compound & space group & case & functional & remark & result & observed \\
\hline
interstitial O2 molecule in a-InGaZnO of composition In:Ga:Zn = 1:3:2 & - & at a site beside a void where it rests at charge 0 as a triplet O2 molecule, with O bonded to In at 2.39 Å, and O bonded to Zn at 2.41 Å, Fermi level at the conduction band minimum, against O2 gas & HSE06 (relaxed in HSE06) & a learned potential made the glass; not checked against measurements, and a related check on crystals missed; without dispersion; one site in one model & formation energy (charge 0) 1.68 eV; formation energy (charge -1) 0.43 eV; formation energy (charge -2) -0.48 eV & - \\
aqueous-phase ligand exchange [Cd(H2O)7]²⁺ + C3H2O4²⁻ → [Cd(C3H2O4)(H2O)6] + H2O & - & ligand, in any protonation state: malonate & PBE0-D3(BJ)/SMD//B3LYP-D4 with 12 explicit outer waters & the same calculation in ωB97M-V/SMD missed its lab check; the method's mean absolute error on like measurements is 2.2 log units & log10 of the binding constant at 25 °C 3.1 & - \\
gaseous TaI4 & - & - & ωB97M-V//ωB97X-D3(BJ) & - & ground-state spin multiplicity 2 & - \\
isolated Cu adatom on Cu(100) with 0.25 ML of Ag substituted into the surface layer & - & - & transition-state theory on PBEsol with r²SCAN+rVV10's prefactor & not checked against measurements; the added element's arrangement is assumed & rate per path of hopping in the easiest direction (25 °C) 33 s⁻¹; rate per path of hopping in the easiest direction (100 °C) 5800 s⁻¹; rate per path of hopping in the easiest direction (250 °C) 2.1e+06 s⁻¹; rate per path of hopping in the easiest direction (400 °C) 5.6e+07 s⁻¹ & - \\
gas-phase reaction SiBr3Cl → SiBr2Cl + Br & - & - & r²SCAN+rVV10//PBE0-D3(BJ) & - & reaction enthalpy at 298 K 360.6 kJ/mol & - \\
MoSi2 (molybdenum disilicide) & No. 139 & freestanding nanowire (growth direction [100], diameter 1.65 nm), 51-atom Mo17Si34 repeat unit, axial transport at 300 K & PBEsol + non-self-consistent spin-orbit coupling on rescaled r²SCAN geometries & not checked against measurements; functionals differ widely on its moments; its moments gain little, and may vanish with more k-points; the k-mesh may miscount a channel & ballistic conductance (Fermi level shifted by -0.2 eV) 8.09 G₀; ballistic conductance (Fermi level shifted by -0.1 eV) 8.12 G₀; ballistic conductance (Fermi level shifted by +0.1 eV) 6.95 G₀; ballistic conductance (Fermi level shifted by +0.2 eV) 6.65 G₀ & - \\
HfO2(001) (monoclinic, fluorinated, bridging F: 7.6 nm⁻²) & - & surface O atom (bonded to 3 Hf; 1.7 Å below the surface's top heavy atom; one of 4 alike) & HSE06 ΔSCF on r²SCAN+rVV10 geometries & its lab check passed, but had no case like this; one of several forms of this termination; the surface is metastable, as it has a lower form & core-level O 1s binding energy (from the vacuum level, calibrated to one measured line) 536.42 eV; core-level O 1s binding-energy shift (relative to the substrate's own line) -0.06 eV & - \\
Mo(110) + adatom & - & reaction Mo* + 2 HCOOH(g) → Mo(HCOO)2(g) + H2(g) at the added Mo atom (originally bonded to 4 Mo), 1.75 nm² supercell & RPBE//r²SCAN+rVV10 & not checked against measurements & overall reaction energy per atom removed 1.51 eV & - \\
amorphous InGaO_x (In/Ga = 1/5) & - & O atom (bonded to 3 Ga; 3.13 Å from the defect) at interstitial H (charge +1; as a hydroxyl; nearest metals Ga at 2.3 Å, Ga at 2.4 Å, Ga at 2.5 Å, In at 3.1 Å and In at 3.2 Å) & HSE06 on r²SCAN geometries & such values missed their lab check; a learned potential made the glass & quadrupole coupling C_Q of ¹⁷O 4.97 MHz & - \\
AlN (aluminum nitride) & - & Vac_Al–Ge_Al complex, charge -2, atom: N with 3 Al at 1.79 Å, 2.1 Å from the defect & r²SCAN ΔSCF & such values missed their lab check & core-level N 1s binding-energy shift (relative to the perfect crystal) -2.61 eV; initial-state part of the N 1s shift (relative to the perfect crystal) -2.53 eV; final-state (screening) part of the N 1s shift (relative to the perfect crystal) -0.08 eV & - \\
gas-phase abstraction Ru(cymene)(chd) + H → Ru(cyclo[C(C(CH3)2)CHCHC(CH3)CHCH])(chd) + H2 & - & chd: 1,3-cyclohexadiene, cymene: p-cymene & r²SCAN-D4//ωB97X-D3(BJ) & the same calculation in ωB97M-V missed its lab check on transition metals' reaction enthalpies & reaction enthalpy at 298 K -87.5 kJ/mol & - \\
a-InGaZnO4 (cooling rate 3 K/ps) & - & In atom (neighbours O at 2.08, 2.08, 2.10, 2.17 and 2.24 Å; nearest metal Zn at 2.89 Å), undefected host, quenched structure no. 1 & r2SCAN & not checked against measurements; a learned potential made the glass & initial-state In 1s binding-energy shift (relative to its element's mean in the defect-free film) 0.24 eV & - \\
the gas-phase dissociation Co(NH2)2⁻ → Co(NH2) + NH2⁻ & - & - & ωB97M-V//ωB97X-D3(BJ) & not checked against measurements; spin-contaminated & dissociation energy at 0 K 3.76 eV & - \\
4H-SiC & P63mc & O on C's site next to interstitial H, 4H polytype, charge -1, C1 symmetry, local vibrational mode: the 2nd highest of 4, a bend or wag of H across its bonds to Si and Si & HSE06 at r²SCAN's lattice & - & harmonic wavenumber 1347 cm-1 & - \\
gas-phase reaction CuCl(vtms) → CuCl + SiMe3(vinyl) & - & vtms: vinyltrimethylsilane & a collision-limit estimate on r²SCAN-D4//PBE0-D3(BJ) & not checked against measurements & log10 of an upper bound on the high-pressure rate constant in s⁻¹ (200 °C) -5.6; log10 of an upper bound on the high-pressure rate constant in s⁻¹ (300 °C) -1.5; log10 of an upper bound on the high-pressure rate constant in s⁻¹ (400 °C) 1.4 & - \\
amorphous InGaO_x (In/Ga = 1/2) & - & O atom (bonded to 1 In and 2 Ga; 2.76 Å from the defect) at interstitial H (charge +1; as a hydroxyl; nearest metals Ga at 2.4 Å, In at 2.5 Å, Ga at 2.6 Å, In at 2.7 Å and Ga at 2.8 Å) & HSE06 on r²SCAN geometries & such values missed their lab check; a learned potential made the glass & quadrupole coupling C_Q of ¹⁷O 4.24 MHz & - \\
Cl loss from LaCl3⁺ to give LaCl2⁺ in the gas phase & - & - & ωB97M-V//ωB97X-D3(BJ) & not checked against measurements & dissociation energy at 0 K 1.12 eV & - \\
HCN* → CN* + H* on the Sc/Si-terminated ScSi(010) surface (lattice constants c < a < b) & - & - & RPBE//rev-vdW-DF2 & the program warned about an electronic state & activation barrier from the adsorbed reactant 0.58 eV; energy of the transition state relative to the gas-phase reactant -0.70 eV & - \\
gaseous TiCl4(AsH3)⁻ & - & doublet, anion of: (arsine)tetrachlorotitanium & ωB97X-D3(BJ) & - & Hirshfeld spin population on the arsine ligand 0.01 & - \\
AlCl2F* → AlCl2* + F* on the Al-terminated Al3Ti(110) surface & - & - & harmonic transition-state theory on rev-vdW-DF2 & this method missed its lab check on barriers & log10 of the forward rate constant in s⁻¹ (200 °C) 6.9; log10 of the forward rate constant in s⁻¹ (300 °C) 8.0; log10 of the forward rate constant in s⁻¹ (400 °C) 8.8; log10 of the backward rate constant in s⁻¹ (300 °C, per site at unit coverages) 11.2; log10 of the reaction probability per collision from the gas (300 °C) 0.0 & - \\
a shorted capacitor of wurtzite Al0.75Sc0.25N (0001) between Mo(110) electrodes & - & 8 cation planes thick, ordered alloy with zigzag chains of the rarer cation, bcc Mo strained to fit the film, abrupt single-domain model & TASK on r²SCAN+rVV10 geometries & the same calculation in r2SCAN+rVV10 missed its lab check; the electrode is strained by up to 6.3%; includes any change in the interface's bonding & change in the electron barrier on polarization switching (pointing away from the electrode minus toward it) -0.87 eV & - \\
intermediate of the gas-phase reaction HfCl4 + SiH3OSiOSiH3 → Hf(SiCl(OSiH3)2)Cl3 & - & singlet, with both the old and the new bonds; second reactant: a molecular model of a twofold Si, which is a silylene; surface modeled: silica & PW6B95-D3(BJ)//ωB97X-D3(BJ) & not checked against measurements & enthalpy at 298 K relative to the separated reactants -105.6 kJ/mol & - \\
(0001) face of ruthenium with 25% of its hcp hollows filled by oxygen in a 2×2 superstructure & - & surface Ru atom (bonded to 9 Ru, and to Cl of the adsorbate; 1.2 Å below the adsorbate-free surface's top heavy atom) beside reacted HCl (split into Cl (on Ru) and H (on Ru)), surface coverage 0.99 nm⁻² & PBEsol ΔSCF on r²SCAN+rVV10 geometries & other products may be lower & core-level Ru 3d5/2 binding energy (from the Fermi level, calibrated to one measured line) 279.65 eV; core-level Ru 3d5/2 binding-energy shift (relative to the substrate's own line) -0.34 eV & - \\
the gas-phase dissociative ionization e⁻ + MoCl2(OMe) → MoCl(OMe)⁺ + Cl + 2 e⁻ & - & - & B2GP-PLYP-D3(BJ)//ωB97X-D3(BJ) & not checked against measurements & thermochemical threshold energy at 0 K 11.54 eV & - \\
Pt(CH2CHCH2)2 dissociation into Pt(CH2CHCH2) and CH2CHCH2 on the Si-terminated (011) surface of PtSi (lattice axes b < a < c) & - & - & harmonic transition-state theory on RPBE//rev-vdW-DF2 & - & log10 of the forward rate constant in s⁻¹ (200 °C) 9.1; log10 of the forward rate constant in s⁻¹ (300 °C) 9.9; log10 of the forward rate constant in s⁻¹ (400 °C) 10.4; log10 of the backward rate constant in s⁻¹ (300 °C, per site at unit coverages) 9.7; log10 of the reaction probability per collision from the gas (300 °C) 0.0 & - \\
model of the native oxide film on cobalt, wurtzite CoO(0001) with bridging OH at a surface density of 5.7 nm⁻² & - & aniline adsorbed, surface cell area 1.40 nm² & rev-vdW-DF2//r²SCAN+rVV10 & not checked against measurements; includes a rearrangement of the surface; this method nearly closes the oxide's gap & molecular adsorption energy (negative if bound) -1.43 eV & - \\
W substituting for Si at the (110) twin boundary in MnP-type NiSi & - & 1.47 solute atoms per nm² & PBEsol + Landauer transport & the same calculation in r2SCAN missed its lab check on pure metals' clean boundaries; may not be converged & specific resistance added to the clean boundary's 0.38 fΩ m²; specific resistance 1.53 fΩ m²; mean electron reflection probability 48.5 %; Landauer conductance per area 0.3178 ×10¹⁵ S/m² & - \\
freestanding (110)-oriented Hf0.5Zr0.5O2 thin film 8 cation layers thick, cut from the ferroelectric orthorhombic Pca2_1 phase & - & polar c axis, alternating Hf/Zr planes, 1 × (O → NH) per 37 Å² surface cell on each side & r²SCAN+rVV10 & not checked against measurements & mean bond length in cation layer 1 (counted from the surface, mean of both faces) 2.084 Å; mean bond length in cation layer 2 (counted from the surface, mean of both faces) 2.133 Å; mean bond length in cation layer 3 (counted from the surface, mean of both faces) 2.137 Å; mean bond length in cation layer 4 (counted from the surface, mean of both faces) 2.139 Å & - \\
BuSH adsorbed on β-Si3N4(0001) with 6.0 F and 6.0 NH per nm² & - & intact molecule, surface coverage 0.67 nm^-2 & r²SCAN+rVV10 & - & net Bader charge on the adsorbate 0.05 e; vacuum level shift on adsorption -0.36 eV & - \\
gas-phase reaction AuMe3(SMe2) → AuMe3 + Me2S & - & - & a collision-limit estimate on CCSD(T)//PBE0-D3(BJ) & not checked against measurements & log10 of an upper bound on the high-pressure rate constant in s⁻¹ (200 °C) 6.0; log10 of an upper bound on the high-pressure rate constant in s⁻¹ (300 °C) 8.1; log10 of an upper bound on the high-pressure rate constant in s⁻¹ (400 °C) 9.6 & - \\
amorphous Ga-Zn oxide (Ga:Zn = 1:5) & - & Zn atom (neighbours O at 1.96, 2.03 and 2.06 Å; nearest metal Zn at 2.55 Å; 4.14 Å from the defect) at an O vacancy holding one H (charge 0; as H on metal; the missing O was bonded to 1 Ga and 2 Zn; nearest metals Ga at 1.6 Å, Zn at 2.1 Å, Zn at 2.9 Å, Zn at 3.1 Å and Zn at 3.5 Å) & r2SCAN & not checked against measurements; a learned potential made the glass; the isotropic part lacks core polarization; this form is never the stable one in HSE06 & isotropic ⁶⁷Zn hyperfine coupling 251 MHz; principal ⁶⁷Zn hyperfine value (smallest in size) 240 MHz; principal ⁶⁷Zn hyperfine value (middle in size) 243 MHz; principal ⁶⁷Zn hyperfine value (largest in size) 272 MHz & - \\
GaN (gallium(III) nitride) & - & point defect Mn_Ga, minimum-energy configuration at every charge state & HSE06 & not checked against measurements & transition level above valence band (0/-1) 1.63 eV; pressure coefficient of the transition level's height above the valence band (0/-1) 19 meV/GPa; pressure coefficient of the transition level's depth below the conduction band (0/-1) 19 meV/GPa & GaN (P63mc): defect level above the valence band = 1.8 eV (for Mn, acceptor ionization energy) \\